crystal  space group  functional  largest atomic moment [μB]  magnetisation [T]  size of the spin polarisation at Fermi level [%]  lead of parallel spins over the best other order [meV per magnetic atom]
AlBeFe2  I4/mmm, #139  r2SCAN  2.56  0.00  0.0  -46